Computed values

With perturbation theory (r2SCAN), we obtain for NbI2Cl2 in Immm an electronic permittivity, as AMSET was given it of 5.9. Calculations on KPt2Se3 in R-3m with perturbation theory (r2SCAN) yield an electronic permittivity, as AMSET was given it of 9.1. Calculations on As4 Cd1 Mg1 Sn2 in #82 with perturbation theory (r2SCAN) yield an electronic permittivity, as AMSET was given it of 11.5. Calculations on Cu2 Ge1 S2 Te2 Zn1 in #1 (temperature: 300, bands: hse06, carriers: electrons, doping: 19) with perturbation theory (r2SCAN) yield an electronic permittivity, as AMSET was given it of 11.7. Calculations on Be1 Cu2 Ge1 S4 in #82 (temperature: 600, bands: hse06, carriers: electrons, doping: 19) with perturbation theory (r2SCAN) yield an electronic permittivity, as AMSET was given it of 7.9. With perturbation theory (r2SCAN), we obtain for zinc telluride an electronic permittivity, as AMSET was given it of 7.8. With perturbation theory (r2SCAN), we obtain for Cd1 Cu2 Ge1 S2 Te2 in #5 (temperature: 600, bands: hse06, carriers: holes, doping: 19) an electronic permittivity, as AMSET was given it of 11.1. With perturbation theory (r2SCAN), we obtain for As1 Cd2 Ge2 P3 in #5 an electronic permittivity, as AMSET was given it of 11.6.